First-principles data

When the (010) surface of SrInClBr2 (space group P21/m) (7.1 Å film) is calculated with HSE12+SOC, the valence band maximum below the vacuum level is 6.3 eV.

We ran HSE on a neutral Zn vacancy (7-fold site) in Ca3RhZn3 (space group P-1) (28-atom cell, from the pure elements) (remark: doubtful: it includes the strain energy of another functional's geometry) and found that its formation energy E_f is 0.5 eV.

When VB (space group Pnma) is calculated with GGA-PBEsol, the electronic density of states near the Fermi level (within about 0.4 eV) is 0.299 states/eV per atom, the Hill shear modulus is 249.1 GPa, the VRH Young's modulus is 580.5 GPa, the ν_VRH is 0.165, the polycrystalline longitudinal sound velocity is 10.37 km/s and the polycrystalline shear wave velocity is 6.568 km/s.

When a nanosheet of PdTiZr₂Te₈ (space group Pm) (1L) is calculated with optB88-vdW (remark: doubtful: it includes the strain energy of another functional's geometry), the E_form is -0.6 eV per atom.

When Cu₄NiPt₄ (space group I4/mmm) is calculated with EAM (force field), the volume is 13 Å^3/atom.

We ran r²SCAN on Ta₂Se₃(010) (space group P2₁/m) (5.0 Å slab) and found that its valence band maximum below the vacuum level is 4.7 eV.

We ran GAM on a (001)-oriented film of InPd (thickness of about 10 Å, with substitution of the outermost In by Al) and found that its electronic density of states near the Fermi level (within about 0.2 eV) is 0.297 states/eV per atom.

When Rh₂MoTi₃ (space group P3̄m1) is calculated with AM05, the electronic density of states near the Fermi level (within about 0.4 eV) is 0.557 states/eV per atom.